{"compound": "W self-adatom on W(110) with 25 at.% Sb in the outermost layer", "method": "r2SCAN+rVV10", "remark": "the added element's arrangement is assumed", "distance to the nearest W atom (at the easiest hop's saddle) [Å]": 2.37, "height above the clean surface's outermost atom (at the easiest hop's saddle) [Å]": 0.68, "Bader charge (at the easiest hop's saddle) [e]": 0.00, "magnitude of its Hirshfeld spin moment (at the easiest hop's saddle) [μB]": 0.74}